DFT results

| Formula | Case | Functional | Remark | ⁷¹Ga NMR quadrupolar coupling parameter C_Q [MHz] |
|---|---|---|---|---|
| Ga-Zn-O in the amorphous phase (Ga:Zn at. ratio 5:1) | Ga atom (bonded to 4 O; 2.99 Å from the defect) at interstitial H (charge +1; as a hydroxyl; nearest metals Ga at 2.3 Å, Ga at 2.4 Å, Ga at 2.7 Å, Ga at 2.9 Å and Ga at 3.0 Å) | LAK on r²SCAN geometries | such values missed their lab check; a learned potential made the glass | -11.3 |